Computed values

dimer-reconstructed Si(100)-(2×1) surface with each dimer atom capped by one F, etch step (*Si)SiF3 → *SiF + SiF2(g) (SiF2 leaving; once the site has reacted with 2 F2; Ge in place of one of the site's Si neighbours), 1.18 nm² slab cell | ωB97M-V//r2SCAN+rVV10 (remark: r2SCAN+rVV10 missed its lab check on barriers) | energy barrier of the back reaction from the adsorbed products 0.24 eV
monoclinic hafnium(IV) oxide [P2_1/c], defect pair of a Zr substitutional on Hf and a La substitutional on Hf, charge +1, spin 1, about C1 symmetry, nucleus: La with 7 O at 2.31 to 2.42 Å, part of the defect, 2.34 Å from the atom with the most spin | r2SCAN on HSE06 geometries | spin density integrated over the atom's Voronoi cell 0.041 electrons
cubic gallium monoarsenide, defect pair of a Se substitutional on As and an O substitutional on As, charge +1, spin 1/2, about Cs symmetry, nucleus: As with 4 Ga at 2.45 to 2.47 Å, 10.24 Å from the atom with the most spin | PBEsol on HSE06 geometries (remark: this charge is never the stable one; the isotropic part lacks core polarization; in a test radical the isotropic part was over 25% off the all-electron value) | A_iso(⁷⁵As) 12.3 MHz | ⁷⁵As dipolar hyperfine coupling A_dip (A∥ = A_iso + 2A_dip) 2.28 MHz
zincblende Si0.5Ge0.5, vanadium substitutional on Si, ordered alloy, charge state -1, spin S = 1, near-Td | PBEsol on HSE06 geometries | sum of Ge atomic spin populations -0.03 electrons | sum of Si atomic spin populations 0.02 electrons | sum of V atomic spin populations 2.02 electrons
Ni3Si (trinickel silicide) [Pm-3m], He interstitial migration, p(He) = 1 bar, dilute-solution approximation, compound formation neglected | r2SCAN + harmonic transition-state theory (remark: not checked against measurements) | log10 permeability in atoms/(m·s) at 100 °C -59.2 | log10 permeability in atoms/(m·s) at 400 °C -25.2 | log10 permeability in atoms/(m·s) at 800 °C -9.5
NbSi2 (niobium disilicide) [P6_222], Ge interstitial migration | PBEsol on r2SCAN geometries (remark: not checked against measurements) | Em along [001] 0.79 eV | 3D migration barrier 1.10 eV | dissolution energy of Ge at the rate-limiting saddle point (reference: bulk germanium) 4.40 eV | E_int − E_min, with E_int for the true interstitial and E_min for the lowest-energy form, on a host site 0.42 eV | activation energy for migration as a true interstitial, with no stop on a host atom's site 1.56 eV
amorphous Ga-Zn-O with Ga:Zn = 2:1, Zn atom (neighbours O at 1.93, 1.95 and 1.96 Å; nearest metal Zn at 2.86 Å; 1.76 Å from the defect) at an O vacancy (charge +1; the missing O was bonded to 2 Ga and 2 Zn; nearest metals Zn at 1.8 Å, Zn at 1.8 Å, Ga at 2.1 Å, Ga at 2.4 Å and Ga at 3.5 Å) | HSE06 on r2SCAN geometries (remark: a learned potential made the glass; this form is never the stable one in HSE06) | integrated s spin density within the atom's PAW sphere 0.025 electrons | np↑ − np↓ within the atomic PAW sphere 0.026 electrons | l = 2 spin population in the atom's PAW augmentation sphere 0.013 electrons
the reaction CCCC(C)O* → CCCCC* + O* on Al/Cu-terminated η2-CuAl(001) (axes b < c < a) | rev-vdW-DF2 (remark: not checked against measurements; the surface itself rearranges) | surface reaction energy ΔE, each adsorbate in its own cell -0.74 eV
gaseous Ni(CH3S)Cl | ωB97X-D3(BJ) | electric dipole moment 3.39 D
wurtzite GaN [P63mc], P on N's site next to Sc on Ga's site, net spin 1 μB at charge +1 and 0 μB at charge 0 | r2SCAN (remark: the pair isn't bound at some charges; one charge would lose its carrier to a band; this method missed its lab check) | (+/0) donor level above the valence band -0.05 eV | donor ionization energy (+/0) 2.41 eV
reaction Ti(NH2)Cp2* → Ti(NH2)(Cp)* + (Cp)* on N/Ti-terminated TiN(100) | optB88-vdW//rev-vdW-DF2 (remark: the same calculation in rev-vdW-DF2 missed its lab check) | forward barrier Ea,fwd, referenced to the adsorbed reactant 0.15 eV
an O vacancy with 2 N in place of 2 O beside it near the interface of amorphous Al2O3 on amorphous InGaZnO4, 0.7 Å into the amorphous InGaZnO4 from interface 2 | HISS (remark: one site in one model; a metastable level in HSE06; involves a charge at which two N have bonded as N2 or its anion; the defect moves or rebonds away from this site; includes a wider rearrangement of the stack; the same calculation in HSE06 missed its lab check) | thermodynamic charge-state transition energy (+2/+1) measured from the valence band top of amorphous InGaZnO4 2.16 eV
h-boron nitride, defect pair of a N-on-B antisite defect and an Al substitutional on B, at the measured lattice, charge -1, spin 1/2, about C1 symmetry, nucleus: N with 2 B at 1.41 Å and 1 Al at 1.80 Å, 3.4 Å from the atom with the most spin | HSE06 (remark: this charge is never the stable one; a lower, rearranged state exists) | smallest-magnitude principal value of the ¹⁴N hyperfine tensor 8.65 MHz | nitrogen-14 hyperfine interaction tensor eigenvalue with the middle absolute value 8.75 MHz | principal ¹⁴N hyperfine coupling constant of largest magnitude 16.4 MHz | part of the ¹⁴N hyperfine constant a_iso due to core-electron spin polarization -2.20 MHz
amorphous InGaZnO_x (In/Ga/Zn molar ratio 3/2/1), O atom (bonded to 2 In and 2 Zn; to 3 In and 2 Zn without the defect; 3.49 Å from the defect) at an O vacancy holding two H (charge +2; as one H on metal and a hydroxyl; the missing O was bonded to 2 In and 1 Ga; nearest metals In at 2.0 Å, In at 2.1 Å, Ga at 2.8 Å, Ga at 3.0 Å and Ga at 3.4 Å) | HSE06 on r2SCAN geometries (remark: such values missed their lab check; a learned potential made the glass) | NQCC C_Q for ¹⁷O -3.95 MHz
the gas-phase dissociation MoO2Cl2(AsH3) → MoO2Cl(AsH3) + Cl | CCSD(T)//ωB97X-D3(BJ) (remark: not checked against measurements; some of this molecule's thresholds have a large triples correction) | bond dissociation energy at 0 K 3.43 eV
W(CO)6 on an isolated monolayer of WSe2, molecularly adsorbed at 0.66 per nm² | ωB97M-V//r2SCAN+rVV10 (remark: not checked against measurements) | adsorbate binding energy Eb (more negative = stronger binding) -0.44 eV
SiO2 (silicon(IV) oxide) [P4_12_12], α-cristobalite type, uniaxial-stress tension in the [110] direction, remaining stresses relaxed | r2SCAN (remark: the structure may change to another form before the highest stress; past the first instability in r2SCAN) | length of the most stretched Si–O bond at 37.5% tensile strain 1.686 angstrom | length of the most stretched Si–O bond at 40% tensile strain 1.698 angstrom | length of the most stretched Si–O bond at 42.5% tensile strain 1.710 angstrom | length of the most stretched Si–O bond at 45% tensile strain 1.723 angstrom | length of the most stretched Si–O bond at 47.5% tensile strain 1.738 angstrom | length of the most stretched Si–O bond at 50% tensile strain 1.752 angstrom
amorphous InGaZnO_x (In/Ga/Zn molar ratio 2/3/1), In atom (bonded to 4 O; 3.41 Å from the defect) at an O vacancy with one H 2.5 Å away (charge -1; as H on metal; the missing O was bonded to 2 In, 1 Ga and 1 Zn; the metals nearest to the vacant site are In at 1.6 Å, Ga at 1.7 Å, Zn at 2.3 Å, In at 2.6 Å and In at 3.5 Å) | HSE06 on r2SCAN geometries (remark: such values missed their lab check, which had only other elements; a learned potential made the glass; metals trap two of the electrons, and in HSE06 such forms are almost never as stable as charge +1; the sign means little, as η is near 1) | QCC C_Q for In-115 211 MHz
α-aluminum(III) oxide, Ni in an interstitial position, charge +3, spin 1/2, about Ci symmetry, nucleus: Ni with 6 O at 1.85 to 1.98 Å and 2 Al at 2.27 to 2.28 Å, part of the defect and with the most spin | HSE06 (remark: not checked against measurements) | nuclear quadrupole coupling constant e²qQ/h of ⁶¹Ni -48.9 MHz | ηQ 0.05
beta-gallium sesquioxide, N in an interstitial position, defect conc. 1E20/cm³, zero charge, 1 unpaired e⁻, directional avg. | r2SCAN + T-matrix and Boltzmann transport (remark: this method missed its lab check; leaves out scattering by the defect's spin or reorientation) | lattice thermal conductivity at 300 K with defect scattering from force-constant changes only (defect mass neglected) 16.6 W/mK
the reactant complex of the gas-phase protolysis ZrCl4 + CH3SH → Zr(CH3S)Cl3 + HCl, singlet | ωB97M-V//ωB97X-D3(BJ) (remark: not checked against measurements) | enthalpy relative to the separated reactants at 298 K -55.5 kJ/mol
aqueous cleavage of the Si-N bond of SiCl(OH)2-NHSiH3 (a cluster model of nitride with leftover Cl) by HF2⁻ with NH4⁺, associative route in 1 M pre-associated etchant with 3 extra explicit solvent waters | ωB97M-V/C-PCM//B3LYP-D4 (remark: this method missed its lab check) | ΔG of the product complex vs. separated reactants (25 °C) -52.2 kJ/mol
wurtzite GaN alloyed with Mg and W at 12.5% and 4.17% of the cation sites, respectively, fully relaxed Ga40Mg6W2N48 supercell, one special quasi-random structure | r2SCAN+rVV10 | volume per cation 23.23 Å³ | lattice constant ratio (c/a) 1.615 | ū (cell-averaged internal parameter) 0.3790
bare Cu(100) slab, N atom (in C6H18N3Ti; bonded to 2 C and Ti; one of 2 alike) of the adsorbed product of the step Ti(NMe2)4 → Ti(NMe2)3* + NMe2*, at a coverage of 0.99/nm² | r2SCAN on r2SCAN+rVV10 geometries (remark: the product may have lower forms) | net Bader charge of the nitrogen atom in the ground state -1.26 e | Bader charge of N with the core hole (hole charge included) -1.20 e | Bader electrons gained by the adsorbate upon core-hole creation (overestimates the charge transfer) 0.71 | spread of initial-state N 1s binding-energy shifts over like sites (maximum minus minimum) 0.22 eV
NbN (niobium(III) nitride) [P-6m2], Bi solute, chemical potentials bounded by the elemental phases or spontaneous vacancy formation, competing compounds not considered | optB86b-vdW on r2SCAN geometries (remark: the same calculation in r2SCAN missed its lab check) | Q (V_Nb mechanism, equilibrium, Nb-rich, from the most stable site) 6.21 eV | equilibrium activation energy for diffusion by the Nb vacancy mechanism, relative to its most stable site (N-rich limit) 3.54 eV
unsaturated bond on a Si atom bonded to three C atoms, close to the interface of SiO2 on the polar faces of 4H-SiC, model 3, 0.6 Å into the 4H-SiC from interface 1, the Si face, (0001), of 4H-SiC against SiO2, total charge -1, reaction: Si-H + H in a bond of the channel → bare Si + H2 | HSE06 (remark: one path at one site in one model; the bonds that change differ from those named; this method missed its lab check) | energy of the initial state relative to the neutral dangling bond alone, H2 in the gas and an electron at the conduction edge of 4H-SiC -0.98 eV | energy of the transition state relative to the neutral dangling bond alone, H2 in the gas and an electron at the conduction edge of 4H-SiC 0.62 eV | energy of the final state relative to the neutral dangling bond alone, H2 in the gas and an electron at the conduction edge of 4H-SiC -0.31 eV
ordered Hf0.5Zr0.5O2 [Pc], interstitial O, total spin moment of 0 μB in the 0 charge state and 1 μB in the -1 charge state | DD-r2SCAN (remark: a lower electronic state was found; one charge is never the lowest (negative U); such values missed their lab check) | ΔE_rel at q = 0, initial geometry q = -1 2.92 eV | S (q = 0, from the q = -1 geometry) 48 | effective phonon energy ħΩ in charge state 0, along the 0/-1 configuration coordinate 59 meV | effective phonon energy ħΩ in charge state -1, along the 0/-1 configuration coordinate 43 meV
gaseous Ru(C2Me2)(CO)4, name: (2-butyne)tetracarbonylruthenium | G0W0@ωB97X-D3(BJ)//ωB97X-D3(BJ) (remark: not checked against measurements) | ionization energy of occupied level 1, counted from the highest, degenerate levels grouped 8.0 eV | ionization energy of occupied level 2, counted from the highest, degenerate levels grouped 8.4 eV | ionization energy of occupied level 3, counted from the highest, degenerate levels grouped 8.5 eV | ionization energy of occupied level 4, counted from the highest, degenerate levels grouped 9.8 eV | ionization energy of occupied level 5, counted from the highest, degenerate levels grouped 10.5 eV | ionization energy of occupied level 6, counted from the highest, degenerate levels grouped 10.6 eV
bare molybdenum (110) substrate, band of the antisymmetric C-H stretch of CH3 bonded to three Mo (the higher in wavenumber of 2 such; one mode per cell) at the reacting site after the step NMe2* → NMe* + CH3* (earlier: NMe2 is adsorbed alone), 1.1 nm² per periodic cell | PBEsol (remark: the product may have lower forms) | mean internuclear distance r of the bonds taking part in the stretch 1.130 angstrom
aqueous cleavage of the Ga-O bond of Ga(OH)2(H2O)-OIn(OH)2(H2O) (a cluster model of an oxide of In, Ga, Zn or Sn, such as IGZO or ITO) by F⁻, explicit solvation by 3 further H2O, 1 mol dm⁻³ etchant, mechanism in which the metal first coordinates the new ligand | ωB97M-V/SMD//B3LYP-D4 (remark: this method missed its lab check; includes the metal's uptake of water; the metal may hold too few waters; forms with a further bridge, which can be much lower, were left out) | ΔG(separated reactants → reactant complex) at 25 °C -33.9 kJ/mol | Gibbs free energy change at 25 °C from the separated reactants to transition state 1 (Ga-F bond-forming step) -12.5 kJ/mol | Gibbs free energy of the intermediate (bond intact, new non-water ligand on the metal) relative to the separated reactants at 25 °C -33.6 kJ/mol | free energy of the second transition state (Ga–O bond breaking) relative to the isolated reactants at 25 °C -7.8 kJ/mol
rutile magnesium difluoride [P4_2/mnm], Pt substitutional on Mg | DD-RSH-CAM (remark: this charge state isn't settled) | minimum Pt–F interatomic distance in charge state -1 2.19 angstrom | off-centre displacement of the Pt atom at charge -1 0.00 angstrom | minimum Pt–F interatomic distance in charge state -2 1.96 angstrom | off-centre displacement of the Pt atom at charge -2 1.16 angstrom | minimum Pt–Mg interatomic distance in charge state -4 2.58 angstrom | off-centre displacement of the Pt atom at charge -4 1.75 angstrom
the reaction H2O* → OH* + H* on Ir(211) precovered with 1.6 acac per nm², 1.82 nm² cell, acac: acetylacetonate | optB88-vdW//rev-vdW-DF2 (remark: the same calculation in rev-vdW-DF2 missed its lab check on clean surfaces' barriers; the layer has a lower arrangement that the search missed; counts from the reactant's rearranged layer; the top may be too high, as its layer is in a higher form than the reactant's; the search may have missed a lower arrangement of the layer; the clean surface's cell may differ in width) | ETS(covered) − ETS(clean), both relative to the gas phase 0.04 eV